Simulation summary

At the rVV10 level, the point defect Ga_Mo in VMoSe2Te2 (P3m1) (site fraction 1/4) shows a D(E) averaged from about 0.4 eV below to about 0.4 eV above EF of 0.535 states/eV per atom, a spin polarization P close to the Fermi level of -12.30 %, a cell spin magnetic moment of 4.161 μB and a highest spin magnetic moment among all atomic sites of 0.908 μB.
At the r2SCAN+rVV10 level, vanadium at the Ta position in TiTaCo2Al4 intermetallic (P4mm) (site fraction 1/4) shows a D(E) averaged from about 0.4 eV below to about 0.4 eV above EF of 0.639 states/eV per atom.
According to r²SCAN, Ta2NbW6Al3 (Immm) has a D(E) averaged from about 0.4 eV below to about 0.4 eV above EF of 0.879 states/eV per atom, a Hill-averaged shear modulus GH of 47.26 GPa, an isotropic Young's modulus in the Voigt–Reuss–Hill (VRH) scheme of 132.5 GPa, a highest Γ-point phonon frequency of the simulation cell of 318.2 cm-1, a VRH Poisson's ratio of 0.402 and a polycrystalline P-wave velocity of 4.521 km s⁻¹.
According to AM05, the point defect P_Sb (site 1 of 3) in calcium titanium palladium antimonide (Ca2TiPd3Sb4) (C222) (site fraction 1/12) has a D(E) averaged from about 0.4 eV below to about 0.4 eV above EF of 0.494 states/eV per atom.
At the r²SCAN level, the point defect Ta_Ti (next to 4 Ru and 4 Ti) in Ti3Ru intermetallic (Fm-3m) (site fraction 1/24) shows a D(E) averaged from about 0.4 eV below to about 0.4 eV above EF of 0.826 states/eV per atom, a spin polarization P close to the Fermi level of -3.46 %, a cell spin magnetic moment of 22.71 μB and a highest spin magnetic moment among all atomic sites of 1.379 μB.
At the PBEsol level, the point defect V_Al[0] (site 3 of 3) in La2AgCu3Al4 intermetallic (P-4m2) (cell size N_atoms = 30) shows a D(E) averaged from about 0.4 eV below to about 0.4 eV above EF of 0.653 states/eV per atom.
According to HSE06, CaAu2In intermetallic (Fm-3m) has a D(E) averaged from about 0.4 eV below to about 0.4 eV above EF of 0.309 states/eV per atom.
At the HSE06 level, the point defect Pb_Si (4-fold site) in calcium nickel aluminum silicide (Ca2Ni4AlSi3) (C222) (site fraction 1/9) (remark: doubtful: the cells may differ in a second way, such as a distortion that only some of them made, so their differences needn't come from the stated change) shows a D(E) averaged from about 0.4 eV below to about 0.4 eV above EF of 0.429 states/eV per atom.
According to HSE12s, the point defect Ni_Pt in PtAuAgZn intermetallic (P4mm) (site fraction 1/8) has a D(E) averaged from about 0.4 eV below to about 0.4 eV above EF of 0.247 states/eV per atom.
At the LDA level, Pd substituting for Cu (next to 5 Al, 2 Cu and 3 Pt) in Pt2Cu3Al4 (P2/m) (1 in 12) shows a D(E) averaged from about 0.4 eV below to about 0.4 eV above EF of 0.350 states/eV per atom.
According to HSE06, the point defect P_As in yttrium platinum arsenide (YPt5As) (P4/mmm) (site fraction 1/4) has a D(E) averaged from about 0.4 eV below to about 0.4 eV above EF of 0.183 states/eV per atom.
At the HSE06 level, the point defect V_Zr[0] in CaZr2Pd9 intermetallic (P4/mmm) (cell size N_atoms = 24) shows a D(E) averaged from about 0.4 eV below to about 0.4 eV above EF of 0.432 states/eV per atom.
According to r²SCAN, Se substituting for F (2-fold site) in PdAgF4 (C2/c) (1 in 16) has a D(E) averaged from about 0.4 eV below to about 0.4 eV above EF of 0.272 states/eV per atom.
At the r2SCAN+SOC level, the point defect V_Pt[0] in AlZn2PdPt2Ti3 (Amm2) (cell size N_atoms = 27) shows a D(E) averaged from about 0.4 eV below to about 0.4 eV above EF of 0.709 states/eV per atom.
At the LDA level, Ti5Zn2Al (I4/mmm) shows a D(E) averaged from about 0.4 eV below to about 0.4 eV above EF of 1.040 states/eV per atom.
At the optB86b-vdW level, the point defect B_C (site 2 of 2) in Nb7C3N4 (P-6m2) (16.7% B doping) shows a D(E) averaged from about 0.4 eV below to about 0.4 eV above EF of 0.482 states/eV per atom.
According to r2SCAN+SOC, Mg3AuZn8 intermetallic (Cm) has a D(E) averaged from about 0.4 eV below to about 0.4 eV above EF of 0.221 states/eV per atom.
According to vdW-DF2, Ti3TaMo8 intermetallic (Immm) has a D(E) averaged from about 0.4 eV below to about 0.4 eV above EF of 0.880 states/eV per atom.
At the r2SCAN+D3(BJ)-ATM level, Ta2AgCuAl2 intermetallic (Pm) (remark: doubtful: the average over energy may be far from the value at the Fermi level itself, and can even change the other way) shows a D(E) averaged from about 0.4 eV below to about 0.4 eV above EF of 0.567 states/eV per atom.
At the HSE12s level, Mo substituting for Al (site 3 of 3) in WAl5 (P6322) (1 in 30) shows a D(E) averaged from about 0.4 eV below to about 0.4 eV above EF of 0.225 states/eV per atom.
At the rVV10 level, Pt substituting for Pd in HfPd2Te6 (P-3m1) (1 in 8) shows a D(E) averaged from about 0.4 eV below to about 0.4 eV above EF of 0.512 states/eV per atom.
According to BEEF-vdW, TiTaPtAl3 intermetallic (Amm2) has a D(E) averaged from about 0.4 eV below to about 0.4 eV above EF of 0.487 states/eV per atom.
According to PBEsol, the point defect Se_P in NiAs-type AlP (P6_3/mmc) (site fraction 1/18) (remark: doubtful) has a D(E) averaged from about 0.4 eV below to about 0.4 eV above EF of 0.100 states/eV per atom.
At the LDA level, Ni substituting for Si (6-fold site) in TiCoSi4 (R-3m) (1 in 16) shows a D(E) averaged from about 0.4 eV below to about 0.4 eV above EF of 0.457 states/eV per atom.
According to r2SCAN+D3(BJ)-ATM, the point defect V_Zr[0] in Zr4MoIr3 intermetallic (I4/mmm) (cell size N_atoms = 32) has a D(E) averaged from about 0.4 eV below to about 0.4 eV above EF of 0.426 states/eV per atom.
According to r2SCAN+rVV10, the point defect V_Ca[0] in calcium zinc silicide (CaZn4Si3) (P4/mmm) (cell size N_atoms = 32) has a D(E) averaged from about 0.4 eV below to about 0.4 eV above EF of 0.207 states/eV per atom.
At the HISS level, the point defect Ag_Mg (site 2 of 5) in magnesium antimonide (Mg15Sb) (P-6m2) (site fraction 1/45) shows a D(E) averaged from about 0.4 eV below to about 0.4 eV above EF of 0.312 states/eV per atom.
At the BEEF-vdW level, the point defect V_Ca[0] in Ca2Au3Ga4Al intermetallic (P-4m2) (cell size N_atoms = 30) shows a D(E) averaged from about 0.4 eV below to about 0.4 eV above EF of 0.438 states/eV per atom.
According to r2SCAN+SOC, yttrium rhodium arsenide (YRh2As2) (P4/nmm) has a D(E) averaged from about 0.4 eV below to about 0.4 eV above EF of 0.523 states/eV per atom.
According to r²SCAN, the point defect V_Cu[0] in iron silver copper oxide (FeAgCuO4) (Imma) (cell size N_atoms = 28) has a D(E) averaged from about 0.4 eV below to about 0.4 eV above EF of 0.313 states/eV per atom, a spin polarization P close to the Fermi level of -41.51 %, a cell spin magnetic moment of 11 μB and a highest spin magnetic moment among all atomic sites of 2.303 μB.
According to r²SCAN, the point defect Ag_Al (next to 10 Al and 2 Mo) in MoAl5 intermetallic (C2/c) (site fraction 1/30) has a D(E) averaged from about 0.4 eV below to about 0.4 eV above EF of 0.193 states/eV per atom.
According to vdW-DF2, ordered HfIn0.5Al0.5 (P4/mmm) has a D(E) averaged from about 0.4 eV below to about 0.4 eV above EF of 0.719 states/eV per atom.